Within LAK on r2SCAN geometries, a Ga atom (bonded to 4 O; 3.50 Å from the defect) at interstitial H (charge -1; as a hydroxyl; nearest metals Zn at 2.4 Å, Zn at 2.5 Å, Ga at 2.5 Å, Zn at 2.9 Å and Zn at 3.1 Å) in amorphous InGaZnO4 quenched at 270 K/ps (remark: such values missed their lab check; a learned potential made the glass; metals trap two of the electrons, and in HSE06 such forms are almost never as stable as charge +1) is found to have a ⁷¹Ga quadrupole coupling constant (C_Q) of 17.5 MHz. (2,4-dimethylpentadienyl)(ethylcyclopentadienyl)ruthenium adsorbed on a full inhibitor layer of trimethoxy(propyl)silane (bound by Si(nPr)(OMe)3 + H* → SiC5H13O2* + CH4O; 2.8 per nm²) on non-crystalline SiO2 with 4.1 surface OH groups per square nanometer (1.45 nm² cell) was studied in r2SCAN+rVV10 (remark: one patch of a glass that a learned potential made; the slab has a lower form), where its shortest distance from the molecule's H to an inhibitor's O equals 2.35 Å, its vertical distance of the precursor's Ru above the undisturbed layer's highest heavy atom equals 2.8 Å and its net Bader charge of the adsorbed molecule equals 0.01 e.